Computed values

| compound | space group | case | theory | theoretical bandgap energy [eV] |
|---|---|---|---|---|
| Cd₃ZnHg₂O₆ | C2/c, no. 15 | - | r²SCANh | 1.75 |
| Zn₂In₂GaGe | P1, no. 1 | - | HISS+SOC | 0.00 |
| C₃₀H₃₂N₂O₂ | P1̄, no. 2 | at 4 GPa | DD-RSH-CAM | 1.90 |
| ordered Sn₀.₅Ge₃.₅C | I4̄m2, no. 119 | +1.5% uniaxial strain along [100] | r²SCAN | 0.00 |
| HfNbCoSi₂ | C2/m, no. 12 | +3% biaxial strain in the (010) plane | optB86b-vdW | 0.00 |
| C4H12Si | Pnma | at 6 GPa | r²SCAN+D4 | 7.07 |
| SrCu3InS4 | Ama2 | - | r²SCANh | 1.74 |
| NbSn₄S₈Se₂ | P3m1, no. 156 | +1.5% shear strain between [11-20] and [0001] | HSE | 0.00 |
| C2H7NS | Cc | - | rVV10 | 3.40 |
| Ta₅Mo₂ | R3̄m, no. 166 | - | HSE | 0.00 |
| ordered Ga₀.₅Al₀.₅As | P4̄m2, no. 115 | - | HSE03 | 1.83 |
| InGa₂ | I4/mmm, no. 139 | +1% uniaxial strain along [100] | HSE | 0.00 |